DFT results

hexagonal Cr₂AlC (0001)/cubic IrAs₃ (110) junction; r2SCAN+rVV10; shortest distance across 2.33 Å; interface dipole -0.16 eV
hexagonal V₂GaC (0001)/tetragonal Ba₂ZrO₄ (001) junction; r2SCAN+rVV10; shortest distance across 2.05 Å; interface dipole 4.58 eV
cubic VTc (110)/orthorhombic Sb₂S₃ (101) junction; r2SCAN+rVV10; shortest distance across 2.29 Å; interface dipole -0.84 eV
cubic VN (100)/monoclinic Zn₃Mo₂O₉ (001) junction; r2SCAN+rVV10; shortest distance across 2.03 Å
hexagonal Ti (10-10)/orthorhombic BaSiO₃ (001) junction; r2SCAN+rVV10; shortest distance across 2.08 Å; interface dipole 3.43 eV
orthorhombic SrCaSi (100)/cubic Si (111) junction; r2SCAN+rVV10; shortest distance across 2.51 Å
cubic HfN (100)/cubic LiBr (100) junction; r2SCAN+rVV10; shortest distance across 2.06 Å; interface dipole 0.54 eV
Pnma TiSi(001) on P-4m2 InGaP2(100) [zincblende (110)]; r2SCAN+rVV10; shortest distance across 2.25 Å; interface dipole -0.80 eV
trigonal PtTe₂ (0001)/orthorhombic SrGd₂O₄ (001) junction; r2SCAN+rVV10; shortest distance across 2.91 Å; interface dipole 0.38 eV
tetragonal Mo₂N (101)/trigonal La₂O₃ (0001) junction; r2SCAN+rVV10; shortest distance across 2.03 Å; interface dipole 0.88 eV
P63/mmc Os(10-11) on Pmc21 ScAlN2(110) [wurtzite (10-10)]; r2SCAN+rVV10; shortest distance across 2.00 Å; interface dipole 2.27 eV
tetragonal Pd₄S (110)/monoclinic Ca₃V₂O₈ (100) junction; r2SCAN+rVV10; shortest distance across 2.15 Å; interface dipole 0.87 eV
hexagonal YB₂ (11-20)/monoclinic La₂Si₂O₇ (011) junction; r2SCAN+rVV10; shortest distance across 2.20 Å; interface dipole 1.75 eV
hexagonal NdGa₂ (0001)/cubic GaP (110) junction; r2SCAN+rVV10; shortest distance across 2.67 Å; interface dipole -2.02 eV
Pm-3m LuMg(100) on F-43m GaAs(100); r2SCAN+rVV10; shortest distance across 2.66 Å; interface dipole -1.88 eV
cubic ScRh₃ (100)/tetragonal PrSF (001) junction; r2SCAN+rVV10; shortest distance across 2.38 Å; interface dipole 0.18 eV